1. NbReS2Se2 [P-6m2], -3% biaxial strain in the (0001) plane: r²SCAN+D3(BJ) strain normal to the (0001) plane 0.371 %
2. ordered Sn0.25Ge0.75 [#164], biaxial ε∥ = +0.8%, (0001) plane: PBEsol strain normal to the (0001) plane -0.289 %